Q: What does LAK on r²SCAN geometries give for an O atom (bonded to 1 In and 3 Zn; 3.35 Å from the defect) at interstitial H (charge -1; as H on metal; nearest metals Zn at 1.7 Å, Zn at 1.8 Å, Zn at 1.9 Å, Zn at 2.4 Å and Ga at 3.1 Å) in a-In–Ga–Zn–O with cation ratio In:Ga:Zn = 1:3:6 (remark: such values missed their lab check; a learned potential made the glass; usually not the lowest form at this charge; includes a lasting rearrangement of the glass)?
A: The C_Q (e²qQ/h) of ¹⁷O is -2.32 MHz.

Q: What does HSE06 on r²SCAN geometries give for an O atom (bonded to 4 Zn; 3.07 Å from the defect) at interstitial H (charge +1; as a hydroxyl; nearest metals Zn at 2.4 Å, Zn at 2.5 Å, In at 2.7 Å, In at 2.7 Å and Zn at 3.0 Å) in amorphous indium-zinc oxide (1:2 In:Zn) (remark: such values missed their lab check; a learned potential made the glass)?
A: The C_Q (e²qQ/h) of ¹⁷O is -2.80 MHz.